a-InGaZnO$_{4}$ at a low density of 5.53 g/cm³, O atom (neighbours Zn at 1.92 Å (which has 4 O), Zn at 1.96 Å (4 O), Zn at 2.01 Å (4 O), Ga at 2.08 Å (5 O)), defect-free, quenched sample 6
functional: r2SCAN
remark: not checked against measurements; a learned potential made the glass
initial-state chemical shift of the O 1s binding energy from its mean in the defect-free film: 0.07 eV

amorphous HfO$_{2}$ film surface with an areal OH density of 6.7/nm², reaction O-H* + HfCl4 → O-HfCl3* + HCl at a full inhibitor layer of HCOOH (bound by HCOOH + OH* → CHO2* + H2O; 6.7 per nm²), less one molecule per cell,, 1.19 nm² cell
functional: r2SCAN+rVV10
remark: not checked against measurements; one patch of a glass that a learned potential made; other bonds change too
E(separated products) − E(separated reactants): -0.06 eV

amorphous Ga-Zn-O with Ga:Zn = 1:1, Zn atom (bonded to 4 O at 1.85 to 2.04 Å), defect-free, quenched sample 1
functional: r2SCAN
remark: such values missed their lab check; a learned potential made the glass
zinc-67 quadrupolar coupling C_Q: -20.3 MHz
electric-field-gradient (EFG) asymmetry η: 0.41

[MoO(OH)$_{3}$(H$_{2}$O)] = [MoO(OH)$_{4}$]⁻ + H⁺ in aqueous solution
functional: r2SCAN-D4/SMD//B3LYP-D4 with no outer waters and a literature proton hydration energy
remark: the same calculation in ωB97M-V/SMD missed its lab check; the method's mean absolute error on like measurements is 4.0 log units
dissociation constant (pKa, 25 °C): 2.8

Si(111) covered by 1 ML F (one per top Si atom), etch step (*Si)3Si• + Br2(g) → (*Si)3SiBr + Br(g) (the dangling bond taking Br from Br2), 1.15 nm² cell
functional: rev-vdW-DF2//r2SCAN+rVV10
remark: not checked against measurements
product desorption energy: 0.30 eV

α-cristobalite SiO2(101) with 4.9 single silanols per nm², C atom (in C9H24HfN3; bonded to 3 H and C; one of 3 alike) of the adsorbed product of the step O-H* + Hf(NEtMe)4 → O-Hf(NEtMe)3* + HNEtMe, coverage 0.61 per nm²
functional: r2SCAN ΔSCF on r2SCAN+rVV10 geometries
remark: not checked against measurements; the product may have lower forms
C 1s BE shift referenced to C attached to 3 H and one C in TEMAHf vapor: -0.20 eV
initial-state part of the C 1s shift (relative to C bonded to 3 H and C in gaseous Hf(NEtMe)4): 0.42 eV
final-state (screening) part of the C 1s shift (relative to C bonded to 3 H and C in gaseous Hf(NEtMe)4): -0.62 eV

electron-induced heterolytic cleavage of gas-phase LuS into the Lu cation and the S anion
functional: B2GP-PLYP-D3(BJ)//ωB97X-D3(BJ)
remark: not checked against measurements
thermochemical threshold at 0 K: 8.39 eV

process e⁻ + V(SH)$_{4}$ → V(SH)$_{3}$ + SH⁻ (dissociative attachment, gas phase)
functional: B2GP-PLYP-D3(BJ)//ωB97X-D3(BJ)
remark: not checked against measurements
thermochemical threshold at 0 K: 0.89 eV

electron-impact ion-pair formation from gas-phase RuFCl giving RuF⁺ and Cl⁻
functional: ωB97M-V//ωB97X-D3(BJ)
remark: not checked against measurements
thermochemical threshold at 0 K: 8.84 eV

the gas-phase dissociative electron attachment e⁻ + SnF4(thf) → SnF3(thf) + F⁻, thf: tetrahydrofuran
functional: ωB97M-V//ωB97X-D3(BJ)
remark: not checked against measurements
thermochemical threshold at 0 K: 1.45 eV

elementary step SiHCH3* → SiCH3* + H* at the Co/Si-terminated (110) surface of CoSi2
functional: optB88-vdW//rev-vdW-DF2
remark: the same calculation in rev-vdW-DF2 missed its lab check
forward barrier E$_{a}$,fwd, referenced to the adsorbed reactant: 0.15 eV

pristine Au(111), ordered monolayer of the phosphonic acid C4H11O3P (R-PO(OH)2 → RPO3H* + ½ H2, R = butyl), 4.58 molecules per nm², 1 per cell
functional: rev-vdW-DF2
remark: this kind of calculation missed its lab check; such changes were mostly too negative; without the herringbone reconstruction
ΔWF upon coating: -1.19 eV

the gas-phase dissociative electron attachment e⁻ + InF3(C2H4) → InF2(C2H4)⁻ (as loosely held pieces) + F
functional: PBE0-D3(BJ)//ωB97X-D3(BJ)
remark: not checked against measurements
thermochemical threshold at 0 K: 1.60 eV

non-crystalline SiCN hydrogenated to 39 at.% H (cell formula Si$_{36}$N$_{22}$C$_{28}$H$_{54}$), reaction Si-CH3 + HCl → Si-Cl + CH4 of one molecule with one Si-CH3 bond, at one 1.86 Å bond picked as typical, with the attacked Si bonded to 2 N and 2 C, and the leaving C to 3 H and 1 Si at angles of 110°, 110° and 113° to the bond, at the transition state
functional: r2SCAN+rVV10
remark: the glass is a bond-switching model; the highest of 2 saddles; a higher saddle may lie on the way
imaginary frequency ν‡ with the rest of the glass network frozen: 183 cm⁻¹
separation between the Si under attack and the departing C: 2.20 Å
distance between the attacked Si and the Cl of the molecule: 3.86 Å
d(Cl_molecule–H_transferred): 1.97 Å
distance between the leaving-group carbon and the transferring hydrogen: 1.19 Å

aluminum nitride, $\mathrm{Zn_{Al}}$-$\mathrm{V_{N}}$ associate, charge 0, atom: Al with 3 N at 1.87 to 1.88 Å, 1.9 Å from the defect
functional: HSE06 ΔSCF on r2SCAN geometries
remark: such values missed their lab check, which had only other elements
Al 2p core-electron binding energy shift (ΔCEBE) relative to the pristine lattice: 0.32 eV

hafnium nitride [Fm-3m, no. 225], vacancy-mediated Ti diffusion, on Hf's site, paired with a vacancy of Hf
functional: HSE06 on r2SCAN geometries
remark: not checked against measurements; a hybrid on so coarse a k-mesh is unreliable in a metal; activation energies built on it missed their lab check
E$_{m}$ (3D): 4.23 eV